Simulation summary

RPBE//rev-vdW-DF2 run on adsorbed AlBr2I on the Al-terminated γ-TiAl(110) surface (remark: the same calculation in rev-vdW-DF2 missed its lab check) finished: adsorption energy, with more negative values meaning stronger binding = -1.28 eV, formation energy ΔE_f with respect to solid aluminum and gaseous HBr, HI and H2 = -4.11 eV
PBE0-D3(BJ)/SMD//B3LYP-D4 with 12 explicit outer waters run on formation of the neutral complex [Zn(C3H2O4)(H2O)4] from [Zn(H2O)6]²⁺ and C3H2O4²⁻ with release of 2 H2O in aqueous solution, ligand, in any protonation state: malonate (remark: the same calculation in ωB97M-V/SMD missed its lab check; the method's mean absolute error on like measurements is 2.2 log units) finished: log K for binding at 25 °C = 6.7
HSE06 on r2SCAN geometries run on amorphous InGaZnO_x (In/Ga/Zn molar ratio 1/3/2), O atom (bonded to 1 In and 2 Ga; 3.07 Å from the defect) at interstitial H (charge -1; as a hydroxyl; nearest metals Zn at 2.6 Å, Ga at 2.6 Å, Ga at 2.7 Å, In at 3.3 Å and In at 3.3 Å) (remark: such values missed their lab check; a learned potential made the glass; metals trap two of the electrons, and in HSE06 such forms are almost never as stable as charge +1; the sign means little, as η is near 1) finished: ¹⁷O quadrupolar coupling constant C_Q = 2.74 MHz
B2GP-PLYP-D3(BJ)//ωB97X-D3(BJ) run on gas-phase dissociative ionization e⁻ + GeCl4(NMe3) → GeCl3(NMe3) + Cl⁺ + 2 e⁻ (remark: not checked against measurements) finished: thermodynamic threshold (T = 0 K) = 16.13 eV
r2SCAN+rVV10 run on β-Si3N4(0001) with 6.0 NH2/nm² and 6.0 NH/nm², band of the bend of CH bonded to two C and Hf (the 2nd highest in wavenumber of 5 such; 3 modes per cell) at the reacting site after the step N-H* + Hf(MeCp)2Me(OMe) → N-Hf(MeCp)2(OMe)* + CH4, lateral cell size 1.5 nm² (remark: such values missed their lab check in r2SCAN+rVV10; the product may have lower forms) finished: lowest harmonic frequency in the band = 1252 cm⁻¹, upper end of the band's harmonic frequency range = 1272 cm⁻¹
transition-state theory on r2SCAN+rVV10 run on 2×1-reconstructed Si(001), otherwise H-terminated, reaction SiH3* → SiH* + H2(g) (elimination from an adsorbed fragment; the group's H leaves with one of its own H atoms) at the two atoms of one dimer (Si-SiH3 and Si-H), 2.36 nm² slab cell (remark: not checked against measurements) finished: log10(k/s⁻¹) at 400 °C = -2.7, log10(k/s⁻¹) at 600 °C = 0.9, log10(k/s⁻¹) at 800 °C = 3.3, log10(k/s⁻¹) at 1000 °C = 4.9
PBEsol ΔSCF on HSE06 geometries run on SiO2/Si3N4 interface, N atom (bonded to 3 Si at 1.68 to 1.76 Å; 3.8 Å from the defect's centre; 3.7 Å into the amorphous Si3N4 from the interface) at a Si dangling bond (backed by two N and one O) (charge -1; 0.2 Å into the amorphous Si3N4 from the interface) in a stack (remark: atoms' shifts narrowly missed their lab check; one small model of the interface) finished: N 1s binding energy shift relative to the average inside the defect-free amorphous Si3N4 = -0.47 eV, ΔE_init(N 1s) relative to the mean binding energy inside defect-free a-Si3N4 = -0.60 eV, final-state contribution to the N 1s core-level shift relative to the mean line inside defect-free amorphous Si3N4 = 0.13 eV
ωB97M-V/SMD//B3LYP-D4 run on first transition state in the aqueous oxidation of the Si-H bond of Si(GeH3)F2-H (a cluster model of SiGe) by H2O2, 3 further explicit waters, etchant at 1 mol/L, multistep oxidation; at this point: Si-O forms and H transfer finished: Si(central)–H(leaving) Wiberg index = 0.84, charge of the central Si in Knizia's intrinsic atomic orbital scheme = 1.34 e, intrinsic atomic orbital (IAO) charge of the departing hydrogen = -0.21 e, Wiberg bond index of the forming Si–O bond = 0.39
DD-PBE0 run on vacant O site in amorphous In–Ga–Zn oxide (In:Ga:Zn = 2:1:2) (remark: a learned potential made the glass; not checked against measurements) finished: sample-to-sample σ of the long-range E_m referenced to the deepest site, q = +2 = 0.12 eV
RPBE ΔSCF on r2SCAN+rVV10 geometries run on pristine (001) facet of C54-type TiSi2, C atom (in C4F5; bonded to 2 F and 2 C; one of 2 alike) of reacted octafluorocyclobutane (split into F (on Ti), C4F5 (on Ti) and 2 × F (on Si and Ti)), adsorbed at an areal density of 0.64/nm² (remark: not checked against measurements; the thin slab distorts; the surface is metastable, as it has a lower form; other products may be lower) finished: core-level C 1s binding-energy shift (relative to C bonded to 2 F and 2 C in gaseous C4F8, after adding the adsorbate-free surface's work function) = -4.23 eV
rev-vdW-DF2 run on the reaction SiHBr* → SiBr* + H* on Si-terminated TiSi(210) (axes b < c < a) (remark: not checked against measurements) finished: ΔE_rxn (species adsorbed separately) = 0.22 eV
r2SCAN-D4/SMD//B3LYP-D4 run on aqueous cleavage of the Ge-F bond of [GeF5-F]²⁻ by acid hydrolysis with H3O⁺, 3 extra explicit H2O, [etchant] = 1 M, dissociative mechanism (remark: this method missed its lab check) finished: complexation free energy at 25 °C (reactant complex minus separated reactants) = -7.9 kJ mol⁻¹, Gibbs energy of the first transition state relative to the separated reactants (Ge-F breaks and H transfer, 25 °C) = 56.7 kJ/mol, Gibbs free energy of the intermediate (bond cleaved, nothing in its place) relative to the separated reactants at 25 °C = 54.4 kJ mol⁻¹, G_rel(TS2) at 25 °C (Ge–O bond making, isolated reactants = 0) = 60.1 kJ mol⁻¹, Gibbs free energy change from the separated reactants to the product complex at 25 °C = 4.8 kJ mol⁻¹
DD-RSH-CAM run on h-BN [P63/mmc], Ru incorporated on the B sublattice (remark: less sure for a partly filled d or f shell; a charge may not be stable) finished: (2+/+) double donor level above the valence band = 0.27 eV, (2+/+) double donor level below the conduction band = 6.46 eV, (-/2-) double acceptor level above the valence band = 6.08 eV, (-/2-) double acceptor level below the conduction band = 0.65 eV, (2-/3-) triple acceptor level above the valence band = 6.28 eV, (2-/3-) triple acceptor level below the conduction band = 0.45 eV
DFT (r2SCAN) run on symmetric Σ5 [001] tilt grain boundary on the (310) plane of CsCl-type RuAl containing Ta in place of Al, solute concentration per unit boundary area: 1.18 nm⁻² (remark: not checked against measurements; the solute's site lies off the boundary plane) finished: segregation energy relative to the equivalent site in bulk RuAl (negative if bound), most stable site = 0.32 eV
DFT (r2SCAN) run on SiO2 [P3121], α-quartz phase, strained along the (0001) normal, zero transverse strain finished: true tensile stress at 1.2% strain = 1.29 GPa, true tensile stress at 3% strain = 3.08 GPa, true tensile stress at 6% strain = 5.96 GPa, true tensile stress at 9% strain = 8.69 GPa, true tensile stress at 12% strain = 14.1 GPa, true tensile stress at 13.5% strain = 17.3 GPa
DD-PBE0 on HSE06 geometries run on InGaZnO4 [P2/m], Zn on Ga's site, Ga and Zn ordered in rows, charge +1, spin 1, about Cs symmetry, nucleus: In with 6 O at 2.16 to 2.23 Å, 4.68 Å from the atom with the most spin finished: e²Qq/h of ¹¹⁵In = 195 MHz, local spin population from Voronoi analysis = -0.001 electrons
DFT (r2SCAN) run on amorphous In-Ga-Zn oxide (In:Ga:Zn = 5:1:3), Zn atom (bonded to 4 O and 1 H; to 4 O without the defect; 1.94 Å from the defect) at interstitial H (charge -1; as H on metal; nearest metals Zn at 1.7 Å, Zn at 1.8 Å, Zn at 1.9 Å, In at 3.3 Å and In at 3.3 Å) (remark: not checked against measurements; a learned potential made the glass; usually not the lowest form at this charge; without the cell's charged background, about 0.2 eV higher per unit of positive charge; with the core hole its sign may differ) finished: initial-state contribution to the Zn 1s binding energy shift from the average over Zn atoms in the defect-free film = -0.02 eV, change in the atom's initial-state Zn 1s binding energy on introducing the defect = 0.11 eV
harmonic transition-state theory on optB88-vdW//rev-vdW-DF2 run on elementary step SiH3OC(CH3)(CHC(CH3)(O))* → SiH2OC(CH3)(CHC(CH3)(O))* + H* over the Ni(111) slab (remark: the same calculation in rev-vdW-DF2 missed its lab check on barriers; a lower, chelated state may have been missed; it probably has a faster way to split; no saddle was found on the path; further bonds break past the saddle) finished: log10 k_fwd (s⁻¹) at 200 °C = 13.0, log10 k_fwd (s⁻¹) at 300 °C = 13.1, log10 k_fwd (s⁻¹) at 400 °C = 13.1
r2SCAN + T-matrix and Boltzmann transport run on beta-Ga2O3 [C2/m], interstitial Li, charge +1, no free-carrier scattering, 1e20 defects/cm³ (remark: this method missed its lab check on dopants that give free carriers; the defect's scattering is probably a little low) finished: mean phonon-defect scattering rate τ⁻¹ at 1.5 THz from the force-constant perturbation V_K alone = 1.3 ns⁻¹, mean phonon-defect scattering rate τ⁻¹ at 2 THz from the force-constant perturbation V_K alone = 7.8 ns⁻¹, mean phonon-defect scattering rate τ⁻¹ at 3 THz from the force-constant perturbation V_K alone = 64 ns⁻¹, mean phonon-defect scattering rate τ⁻¹ at 4 THz from the force-constant perturbation V_K alone = 58 ns⁻¹, mean phonon-defect scattering rate τ⁻¹ at 6 THz from the force-constant perturbation V_K alone = 65 ns⁻¹
PBEsol + SOC + Landauer transport run on the Ta-terminated rock-salt TaN(111) / fcc Cu(111) junction, listed from the bottom up, matched at 9:13 surface cells, strained by up to 1.2%, each crystal's close-packed rows turned from the last one's by 14° (remark: the same calculation in r2SCAN missed its lab check on sharp joins of pure metals; an idealized interface) finished: resistance-area product = 1.41 fΩ m², average reflected fraction of electrons incident from the lower TaN crystal = 71.2 %, average electron reflection coefficient, incident from the top Cu = 58.6 %, area-normalised Landauer conductance, G/A = 0.4599 ×10¹⁵ S/m²
r2SCAN ΔSCF on r2SCAN+rVV10 geometries run on bare NiSi(010), in the setting Pnma, whose b is the shortest axis, Cl atom (in Cl2Ge; bonded to Ge) of reacted GeCl4 (split into Cl3Ge (on Ni and Si) and Cl (on Si)), coverage 0.89 per nm² (remark: not checked against measurements; the thin slab distorts; the surface is metastable, as it has a lower form; other products may be lower; a charge-transfer final state, so the main line may lie higher) finished: Cl 2p3/2 binding energy plus the adsorbate-free surface's work function minus the 2p3/2 binding energy of Cl bonded to Ge in gaseous GeCl4 = -3.03 eV, final-state contribution to the Cl 2p3/2 core-level shift relative to Cl bonded to Ge in gas-phase GeCl4, with the work function of the adsorbate-free surface added = -2.51 eV
r2SCAN+rVV10 run on a shorted capacitor of tetragonal (P4mm) PbZr0.5Ti0.5O3 (001) between RuO2-ended SrRuO3(001) electrodes, 17 cation planes thick, ending in PbO, ordered alloy, cubic perovskite SrRuO3 strained to fit the film, abrupt single-domain model, planes counted from the interface that the polarization points away from (remark: not checked against measurements) finished: polar cation–anion off-centring along the film normal in cation layer 1 = 0.36 angstrom, polar cation–anion off-centring along the film normal in cation layer 2 = 0.32 angstrom, polar cation–anion off-centring along the film normal in cation layer 3 = 0.42 angstrom, polar cation–anion off-centring along the film normal in cation layer 4 = 0.32 angstrom, polar cation–anion off-centring along the film normal in cation layer 5 = 0.43 angstrom, polar cation–anion off-centring along the film normal in cation layer 6 = 0.32 angstrom
ωB97X-D3(BJ) run on transition state of the gas-phase ligand exchange Pt(MeCp)(CH3)3 + BH3 → PtH(MeCp)(CH3)2 + BH2CH3, on the singlet potential energy surface finished: B-C distance (forming bond) = 2.19 angstrom, Mayer bond order of the forming B-C bond = 0.29
RPBE//rev-vdW-DF2 run on the reaction Al(CH3)I2* → AlI2* + CH3* on Mo(111) finished: activation energy from the adsorbed reactant = 0.60 eV, transition-state level on the energy profile, with the gas-phase reactant as zero = -2.19 eV